Computed values

monoclinic KV<sub>2</sub>Br<sub>8</sub> in C2/m, monoclinic
functional: HSE06
largest unsigned sphere-projected magnetic moment among vanadium sites: 1.78 μB